{"formula": "Ca impurity in a 10 nm Ga17In19N36 layer", "xc": "drift-diffusion with HSE06 capture coefficients and radiative matrix elements", "log10 of the internal quantum efficiency at 10 A/cm² [%]": 1.47}